r2SCAN+D3(BJ)+SOC run on monoclinic BaSr5S2Se4 (C2/m) finished: enthalpy of mixing ΔH_mix from the Immm end members Ba3SSe2 and Sr3SSe2 = 9.769 meV atom⁻¹